| compound | symmetry | system | method | remark | result |
|---|---|---|---|---|---|
| zavaritskite (bismuth oxyfluoride) | P4/nmm | holes | HSE06 + SOC | - | Seebeck coefficient at 900 K (doping 1e+18 per cm³) 818 μV/K; Seebeck coefficient at 900 K (doping 1e+19 per cm³) 620 μV/K; Seebeck coefficient at 900 K (doping 1e+20 per cm³) 422 μV/K; Seebeck coefficient at 900 K (doping 1e+21 per cm³) 228 μV/K |
| AsMgPSi | I212121 | electrons as charge carriers | HSE06 + SOC | - | Seebeck coefficient at 900 K (doping 1e+18 per cm³) -538 μV/K; Seebeck coefficient at 900 K (doping 1e+19 per cm³) -344 μV/K; Seebeck coefficient at 900 K (doping 1e+20 per cm³) -181 μV/K |
| potassium difluorophosphate | Pnma | electrons as charge carriers | r2SCAN + SOC | - | Seebeck coefficient at 900 K (doping 1e+18 per cm³) -564 μV/K; Seebeck coefficient at 900 K (doping 1e+19 per cm³) -367 μV/K; Seebeck coefficient at 900 K (doping 1e+20 per cm³) -180 μV/K |
| LiCaMgSiN3 | C2/m | electrons | HSE06 + SOC | - | Seebeck coefficient at 900 K (doping 1e+18 per cm³) -674 μV/K; Seebeck coefficient at 900 K (doping 1e+19 per cm³) -477 μV/K; Seebeck coefficient at 900 K (doping 1e+20 per cm³) -286 μV/K; Seebeck coefficient at 900 K (doping 1e+21 per cm³) -123 μV/K |
| Cl3HgTl | Pnma | holes | r2SCAN + SOC | - | Seebeck coefficient at 900 K (doping 1e+18 per cm³) 739 μV/K; Seebeck coefficient at 900 K (doping 1e+19 per cm³) 541 μV/K; Seebeck coefficient at 900 K (doping 1e+20 per cm³) 343 μV/K; Seebeck coefficient at 900 K (doping 1e+21 per cm³) 150 μV/K |
| BaSn2Sr3 | Pmc21 | electrons as charge carriers | r2SCAN + SOC | The undoped crystal's own electrons and holes change the coefficient by 10 μV/K or more up to 10¹⁸ per cm³ at 600 K and up to 10¹⁹ at 900 K, and the second set's often at heavier doping and lower temperature too. Those values hang on the gap, and on giving electrons and holes the same relaxation time. r2SCAN usually makes a gap too narrow. HSE06 gives these bands a gap of 0.55 eV | Seebeck coefficient at 900 K (doping 1e+18 per cm³) -211 μV/K; Seebeck coefficient at 900 K (doping 1e+19 per cm³) -270 μV/K; Seebeck coefficient at 900 K (doping 1e+20 per cm³) -178 μV/K; Seebeck coefficient at 900 K (doping 1e+21 per cm³) -88 μV/K |
| Cu2MgS2Se2Si | C2 | electrons as charge carriers | HSE06 + SOC | - | Seebeck coefficient at 900 K (doping 1e+18 per cm³) -460 μV/K; Seebeck coefficient at 900 K (doping 1e+19 per cm³) -269 μV/K; Seebeck coefficient at 900 K (doping 1e+20 per cm³) -136 μV/K |
| N3PSi | P21 | holes | HSE06 + SOC | - | Seebeck coefficient at 900 K (doping 1e+18 per cm³) 798 μV/K; Seebeck coefficient at 900 K (doping 1e+19 per cm³) 599 μV/K; Seebeck coefficient at 900 K (doping 1e+20 per cm³) 401 μV/K; Seebeck coefficient at 900 K (doping 1e+21 per cm³) 206 μV/K |
| AlLa3MgO8Sr | Amm2 | electrons as charge carriers | HSE06 + SOC | - | Seebeck coefficient at 900 K (doping 1e+18 per cm³) -555 μV/K; Seebeck coefficient at 900 K (doping 1e+19 per cm³) -358 μV/K; Seebeck coefficient at 900 K (doping 1e+20 per cm³) -173 μV/K |
| SnGeTe2 | R-3m | holes | HSE06 + SOC | - | Seebeck coefficient at 900 K (doping 1e+18 per cm³) 70 μV/K; Seebeck coefficient at 900 K (doping 1e+19 per cm³) 185 μV/K; Seebeck coefficient at 900 K (doping 1e+20 per cm³) 225 μV/K; Seebeck coefficient at 900 K (doping 1e+21 per cm³) 97 μV/K |
| Ag5AsF2O4 | Amm2 | electrons as charge carriers | HSE06 + SOC | - | Seebeck coefficient at 900 K (doping 1e+18 per cm³) -504 μV/K; Seebeck coefficient at 900 K (doping 1e+19 per cm³) -312 μV/K; Seebeck coefficient at 900 K (doping 1e+20 per cm³) -136 μV/K |
| Bi3In5S12 | C2/m | electrons as charge carriers | HSE06 + SOC | - | Seebeck coefficient at 900 K (doping 1e+18 per cm³) -667 μV/K; Seebeck coefficient at 900 K (doping 1e+19 per cm³) -469 μV/K; Seebeck coefficient at 900 K (doping 1e+20 per cm³) -273 μV/K; Seebeck coefficient at 900 K (doping 1e+21 per cm³) -97 μV/K |
| orthorhombic silver sulfate | Fddd | holes | HSE06 + SOC | - | Seebeck coefficient at 900 K (doping 1e+18 per cm³) 803 μV/K; Seebeck coefficient at 900 K (doping 1e+19 per cm³) 605 μV/K; Seebeck coefficient at 900 K (doping 1e+20 per cm³) 406 μV/K; Seebeck coefficient at 900 K (doping 1e+21 per cm³) 210 μV/K |
| Mg2C3 | C2/m | holes | r2SCAN + SOC | - | Seebeck coefficient at 900 K (doping 1e+18 per cm³) 778 μV/K; Seebeck coefficient at 900 K (doping 1e+19 per cm³) 580 μV/K; Seebeck coefficient at 900 K (doping 1e+20 per cm³) 385 μV/K; Seebeck coefficient at 900 K (doping 1e+21 per cm³) 211 μV/K |
| Al2MgN4Si | I-42m | electrons as charge carriers | HSE06 + SOC | - | Seebeck coefficient at 900 K (doping 1e+18 per cm³) -516 μV/K; Seebeck coefficient at 900 K (doping 1e+19 per cm³) -320 μV/K; Seebeck coefficient at 900 K (doping 1e+20 per cm³) -144 μV/K |
| CuGaSe4Sn | I-4 | holes | HSE06 + SOC | - | Seebeck coefficient at 900 K (doping 1e+18 per cm³) 706 μV/K; Seebeck coefficient at 900 K (doping 1e+19 per cm³) 509 μV/K; Seebeck coefficient at 900 K (doping 1e+20 per cm³) 316 μV/K; Seebeck coefficient at 900 K (doping 1e+21 per cm³) 149 μV/K |
| Ba3Nb2O2(PO4)4 | P-1 | electrons | r2SCAN + SOC | The electrons are so heavy that they may hop rather than move in bands, which the calculation assumes | Seebeck coefficient at 900 K (doping 1e+18 per cm³) -780 μV/K; Seebeck coefficient at 900 K (doping 1e+19 per cm³) -582 μV/K; Seebeck coefficient at 900 K (doping 1e+20 per cm³) -382 μV/K; Seebeck coefficient at 900 K (doping 1e+21 per cm³) -176 μV/K |
| claudetite (arsenic trioxide) | P21/c | electrons as charge carriers | HSE06 + SOC | - | Seebeck coefficient at 900 K (doping 1e+18 per cm³) -700 μV/K; Seebeck coefficient at 900 K (doping 1e+19 per cm³) -502 μV/K; Seebeck coefficient at 900 K (doping 1e+20 per cm³) -307 μV/K; Seebeck coefficient at 900 K (doping 1e+21 per cm³) -134 μV/K |
| CdMgSeTe | R3m | holes | HSE06 + SOC | - | Seebeck coefficient at 900 K (doping 1e+18 per cm³) 574 μV/K; Seebeck coefficient at 900 K (doping 1e+19 per cm³) 377 μV/K; Seebeck coefficient at 900 K (doping 1e+20 per cm³) 187 μV/K; Seebeck coefficient at 900 K (doping 1e+21 per cm³) 64 μV/K |
| Bi2SeTe2 | P21/m | holes | HSE06 + SOC | - | Seebeck coefficient at 900 K (doping 1e+18 per cm³) -138 μV/K; Seebeck coefficient at 900 K (doping 1e+19 per cm³) -126 μV/K; Seebeck coefficient at 900 K (doping 1e+20 per cm³) 20 μV/K; Seebeck coefficient at 900 K (doping 1e+21 per cm³) 113 μV/K |
| B-Ta2O5 | C2/c | electrons | HSE06 + SOC | - | Seebeck coefficient at 900 K (doping 1e+18 per cm³) -824 μV/K; Seebeck coefficient at 900 K (doping 1e+19 per cm³) -626 μV/K; Seebeck coefficient at 900 K (doping 1e+20 per cm³) -427 μV/K; Seebeck coefficient at 900 K (doping 1e+21 per cm³) -229 μV/K |
| AgBiS2 | R-3m | electrons | HSE06 + SOC | - | Seebeck coefficient at 900 K (doping 1e+18 per cm³) 41 μV/K; Seebeck coefficient at 900 K (doping 1e+19 per cm³) -310 μV/K; Seebeck coefficient at 900 K (doping 1e+20 per cm³) -191 μV/K; Seebeck coefficient at 900 K (doping 1e+21 per cm³) -79 μV/K |
| iridarsenite (IrAs2) | P21/c | holes | r2SCAN + SOC | The undoped crystal's own electrons and holes change the coefficient by 10 μV/K or more up to 10¹⁸ per cm³ at 900 K, and the second set's often at heavier doping and lower temperature too. Those values hang on the gap, and on giving electrons and holes the same relaxation time. r2SCAN usually makes a gap too narrow. HSE06 gives these bands a gap of 1.28 eV | Seebeck coefficient at 900 K (doping 1e+18 per cm³) 466 μV/K; Seebeck coefficient at 900 K (doping 1e+19 per cm³) 528 μV/K; Seebeck coefficient at 900 K (doping 1e+20 per cm³) 341 μV/K; Seebeck coefficient at 900 K (doping 1e+21 per cm³) 165 μV/K |
| chalcopyrite CdSnP2 | I-42d | electrons | r2SCAN + SOC | - | Seebeck coefficient at 900 K (doping 1e+18 per cm³) -331 μV/K; Seebeck coefficient at 900 K (doping 1e+19 per cm³) -164 μV/K; Seebeck coefficient at 900 K (doping 1e+20 per cm³) -106 μV/K |